PET-OMAD-S (machine-learned potential) predicts that PbSrCl4 [P4/mmm, no. 123] has a formation energy per atom of -1.9 eV atom⁻¹.

vdW-DF3-opt1 gives CuCdSr2 [R3m, no. 160] a formation energy per atom of -0.1 eV atom⁻¹.

PBEsol predicts that ZrTa2C2 [Immm] has a formation energy per atom of -0.8 eV atom⁻¹.

PBEsol gives Zr2TaSi2 [P4/mbm] a formation energy per atom of -0.9 eV atom⁻¹.

MS-PBEl predicts that NbZrGe2Sb2 [P4mm, no. 99] has a formation energy per atom of -0.5 eV atom⁻¹.

r2SCAN gives AlMoTaTi3 [I4/mmm, no. 139] a formation energy per atom of -0.1 eV atom⁻¹.

vdW-DF3-opt2 gives KSeS7 [Cm] a formation energy per atom of -0.3 eV atom⁻¹.

PBEsol gives Cu2NbTaLa [I-4m2, no. 119] a formation energy per atom of 0.2 eV atom⁻¹.